First-principles data

r2SCAN ΔSCF on r2SCAN+rVV10 geometries predicts that a Zr atom (in C4H13N2OZr; bonded to 2 N and O, and to 2 O of the surface) of the adsorbed product of the step O-Zr(NMe2)3* + H2O → O-Zr(NMe2)2(OH)* + HNMe2 (earlier: Zr(NMe2)4 binds at O-H and loses NMe2 as HNMe2) on (-111)-oriented monoclinic ZrO2 after surface hydroxylation (4.5 × 10¹⁴ OH/cm² in bridging sites) (areal coverage of 0.75 per square nanometer) (remark: its lab check passed, but had no case like this; the product may have lower forms; less sure for a transition metal in a compound) has a ΔEB(Zr 3d5/2) relative to the substrate line of -0.54 eV, an initial-state contribution to the Zr 3d5/2 core-level shift relative to the substrate peak of -0.69 eV and a Zr 3d5/2 XPS shift due to final-state effects, measured from the substrate's own peak of 0.15 eV.